At the r²SCAN+rVV10 level, MnCrTe3 [R-3, rhombohedral] shows an electronic density of states at the Fermi level N(EF) of 0.28 per eV per atom.